DFT results

r²SCAN gives AgRh2Mg3 (P4/mmm) a formation energy per atom of -0.42 eV/atom. r²SCAN gives Sc2Fe2B2C (C2/m) a nearest-neighbour bond length d(Fe–C) of 1.75 angstrom, a nearest-neighbour bond length d(Fe–B) of 1.96 angstrom and a nearest-neighbour bond length d(Sc–C) of 2.34 angstrom. r²SCAN predicts that In4MgSr (Immm) has an ε″ (interband, 3 eV) of 12 and an ε″ (interband, 5 eV) of 3.2. r²SCAN predicts that CeTlF6 (Fm-3m) has a N_v at room temperature of 5e+19 cm^-3. r²SCAN gives WB2 (R-3m) a formation energy per atom of -0.34 eV/atom. r²SCAN gives TmMg2 (P63/mmc) a wavelength of the dip in reflectivity of 560 nm and a reflectance at the dip of 46 %. r²SCAN predicts that AgMo2Hf3 (P4/mmm) has an ε″ (interband, 3 eV) of 18 and an ε″ (interband, 5 eV) of 11. r2SCAN+rVV10 gives C12H19Cl2N3OPd (P-1) a cell volume per atom of 9.8 Å³/atom.